Task: estimate the HSE12s result for the tetragonal PdMgSrGe2(100) surface (I-4m2) (4.3 Å film) (remark: doubtful).
Answer: near-Fermi-level density of states (DOS, window half-width ≈ 0.2 eV) 0.437 states/eV per atom

Task: estimate the DFT-PBEsol result for monoclinic Zn2Ba3Ge4 (C2/m).
Answer: near-Fermi-level density of states (DOS, window half-width ≈ 0.2 eV) 0.296 states/eV per atom

Task: estimate the r2SCAN+D3(BJ)-ATM result for the rhombohedral GaHf2N(11-20) surface (R3m) (4.8 Å film).
Answer: near-Fermi-level density of states (DOS, window half-width ≈ 0.2 eV) 0.598 states/eV per atom

Q: What does DFT (LDA) give for the rhombohedral AuBa3(11-20) surface (R-3m) (9.2 Å film)?
A: The near-Fermi-level density of states (DOS, window half-width ≈ 0.2 eV) is 0.960 states/eV per atom.

Task: estimate the hybrid DFT (HSE06) result for the (11-20) surface of PdNiCuIn2 (P3m1) (4.3 Å film) (remark: doubtful).
Answer: near-Fermi-level density of states (DOS, window half-width ≈ 0.2 eV) 0.499 states/eV per atom

Q: What does DFT-PBEsol give for a (110) film of NbRh2Al (about 8 Å thick, with Ga for the outermost Al)?
A: The near-Fermi-level density of states (DOS, window half-width ≈ 0.2 eV) is 0.870 states/eV per atom.

Task: estimate the DFT-PBEsol result for the orthorhombic RhMoP(010) surface (Pnma) (7.8 Å film).
Answer: near-Fermi-level density of states (DOS, window half-width ≈ 0.2 eV) 0.979 states/eV per atom

Q: What does DFT-PBEsol give for the tetragonal CrNb2TaN2(100) surface (P4/nmm) (6.1 Å film)?
A: The near-Fermi-level density of states (DOS, window half-width ≈ 0.2 eV) is 0.780 states/eV per atom.

Q: What does WC give for the hexagonal IrBa(11-20) surface (P6_3/mmc) (7.9 Å film) (remark: doubtful)?
A: The near-Fermi-level density of states (DOS, window half-width ≈ 0.2 eV) is 0.575 states/eV per atom.

Q: What does hybrid DFT (HSE06) give for the tetragonal Cu4YP2(001) surface (P4_2/mnm) (9.4 Å film)?
A: The near-Fermi-level density of states (DOS, window half-width ≈ 0.2 eV) is 0.272 states/eV per atom.

Q: What does DFT (LDA) give for the (010) surface of orthorhombic MnNiGe (Pnma) (7.3 Å film) (remark: doubtful)?
A: The near-Fermi-level density of states (DOS, window half-width ≈ 0.2 eV) is 0.722 states/eV per atom.

Q: What does DFT (r2SCAN) give for the orthorhombic Pd3Se2(100) surface (Cmcm) (7.1 Å film) (remark: doubtful)?
A: The near-Fermi-level density of states (DOS, window half-width ≈ 0.2 eV) is 0.518 states/eV per atom.

Q: What does r2SCAN+SOC give for La2ScZn (P4mm)?
A: The near-Fermi-level density of states (DOS, window half-width ≈ 0.2 eV) is 1.174 states/eV per atom and the average Fermi velocity is 2.918 10⁵ m/s.

Q: What does vdW-DF2 give for the tetragonal Au2Nb3(110) surface (I4/mmm) (9.5 Å film)?
A: The near-Fermi-level density of states (DOS, window half-width ≈ 0.2 eV) is 0.759 states/eV per atom.

Task: estimate the HSE12s result for the (10-10) surface of TaMnGe (P-62m) (22.2 Å film).
Answer: near-Fermi-level density of states (DOS, window half-width ≈ 0.2 eV) 0.333 states/eV per atom, spin polarisation in the vicinity of the Fermi level 31.37 % and largest local spin magnetic moment μ_spin 4.066 μ_B

Q: What does r2SCAN+rVV10 give for the monoclinic Ni3IrB2(110) surface (C2/m) (10.1 Å film)?
A: The near-Fermi-level density of states (DOS, window half-width ≈ 0.2 eV) is 0.616 states/eV per atom.

Q: What does optPBE-vdW give for PdAuAg4 (C2/m)?
A: The near-Fermi-level density of states (DOS, window half-width ≈ 0.2 eV) is 0.268 states/eV per atom.

Task: estimate the hybrid DFT (HSE06) result for La4RuIr (Cmmm).
Answer: near-Fermi-level density of states (DOS, window half-width ≈ 0.2 eV) 0.520 states/eV per atom

Q: What does r2SCAN+D3(BJ)-ATM give for the rhombohedral ordered Y2AgIn0.5Ga0.5(11-20) surface (R-3m) (12.8 Å film)?
A: The near-Fermi-level density of states (DOS, window half-width ≈ 0.2 eV) is 0.650 states/eV per atom.

Task: estimate the DFT-PBEsol result for the hexagonal BiInO2(10-10) surface (P6_3/mmc) (11.6 Å film) (remark: doubtful).
Answer: near-Fermi-level density of states (DOS, window half-width ≈ 0.2 eV) 0.132 states/eV per atom

Q: What does DFT-PBEsol give for the monoclinic Ni3TlO6(010) surface (C2/m) (12.7 Å film)?
A: The near-Fermi-level density of states (DOS, window half-width ≈ 0.2 eV) is 0.439 states/eV per atom, the spin polarisation in the vicinity of the Fermi level is -33.03 % and the largest local spin magnetic moment μ_spin is 0.578 μ_B.

Q: What does DFT-PBEsol give for the orthorhombic Pt2Co(001) surface (Cmcm) (9.5 Å film)?
A: The near-Fermi-level density of states (DOS, window half-width ≈ 0.2 eV) is 1.219 states/eV per atom, the spin polarisation in the vicinity of the Fermi level is -49.67 % and the largest local spin magnetic moment μ_spin is 2.080 μ_B.

Task: estimate the r2SCAN+rVV10+SOC result for the (100) surface of Ta2PtPd4 (C2/m) (8.9 Å film).
Answer: near-Fermi-level density of states (DOS, window half-width ≈ 0.2 eV) 0.631 states/eV per atom

Q: What does hybrid DFT (HSE06) give for the rhombohedral Mo2Ti3(0001) surface (R-3m) (18.3 Å film)?
A: The near-Fermi-level density of states (DOS, window half-width ≈ 0.2 eV) is 0.834 states/eV per atom.

Task: estimate the DFT-PBEsol result for trigonal GaIrBaO6 (P312).
Answer: near-Fermi-level density of states (DOS, window half-width ≈ 0.2 eV) 0.718 states/eV per atom, G_VRH 30.46 GPa, VRH Young's modulus 81.91 GPa, c11 176.4 GPa, c12 98.58 GPa and c13 54.11 GPa

Q: What does DFT (r2SCAN) give for a (11-20) slab of YMg2As2 (about 11 Å thick (on the ordered crystal's own axes), with Cd for the outermost Mg)?
A: The near-Fermi-level density of states (DOS, window half-width ≈ 0.2 eV) is 0.297 states/eV per atom.

Task: estimate the DFT (r2SCAN) result for the monoclinic Ag5Pt7(100) surface (P2/m) (17.8 Å film).
Answer: near-Fermi-level density of states (DOS, window half-width ≈ 0.2 eV) 0.826 states/eV per atom

Task: estimate the vdW-DF3-opt1 result for the orthorhombic InSc3Mg(001) surface (Cmcm) (9.3 Å film).
Answer: near-Fermi-level density of states (DOS, window half-width ≈ 0.2 eV) 1.386 states/eV per atom

Task: estimate the r2SCAN+rVV10 result for the trigonal RuCrMo2N4(11-20) surface (P3m1) (5.6 Å film).
Answer: near-Fermi-level density of states (DOS, window half-width ≈ 0.2 eV) 0.551 states/eV per atom

Q: What does DFT (r2SCAN) give for the orthorhombic Ru2Cr(100) surface (Pnma) (10.3 Å film)?
A: The near-Fermi-level density of states (DOS, window half-width ≈ 0.2 eV) is 0.986 states/eV per atom.

Task: estimate the hybrid DFT (HSE06) result for the rhombohedral MoScO2(11-20) surface (R-3m) (9.1 Å film) (remark: doubtful: a missing or small moment may come from starting with too little spin, or none).
Answer: near-Fermi-level density of states (DOS, window half-width ≈ 0.2 eV) 0.313 states/eV per atom

Q: What does DFT-PBEsol give for the orthorhombic CV2(001) surface (Pbcn) (5.0 Å film)?
A: The near-Fermi-level density of states (DOS, window half-width ≈ 0.2 eV) is 0.752 states/eV per atom.